{"formula": "Ba₃CrN₃", "sg": "P6₃/m", "case": "C_N, 1 in every 12 substituted", "xc": "r2SCAN", "ΔE_sub [eV]": 2.31}
{"formula": "CaCu₂Ge (101̄0)", "sg": "P6₃/mmc", "case": "10.7 Å thick film", "xc": "HSEsol", "remark": "doubtful: it includes the strain energy of another functional's geometry", "E_surf [J/m2]": 1.35}